We ran DFT-r2SCAN on a neutral V_{Y} center in Al3NiY3Zn2 [P-62m, no. 189] (supercell size: 27 atoms, reference: pure elements) and found that its formation energy is 3.6 eV.

We ran rVV10 on a P_{Se} center (next to 2 Pb and 3 Sn) in PbSSeSn [Cm, no. 8] (1 out of 6) and found that its substitution energy is 1.7 eV.